Cs2CeAt6 [I4/m]
functional: r²SCAN+rVV10
density: 6.26 g/cm³
energy above competing phases: -1 meV/atom

V4Si2O11 [P1]
functional: r²SCAN+U
density: 4.14 g/cm³

defect pyrochlore RbNiCrF6 [Imma]
functional: r²SCAN+U
density: 3.86 g/cm³
energy above competing phases: -14 meV/atom

europium oxide fluoride [P4/nmm]
functional: r²SCAN
density: 7.28 g/cm³
energy above competing phases: -51 meV/atom
cohesive energy: 5.59 eV/atom
lab value: EuOF (phase not stated): density = 7.37 g/cm³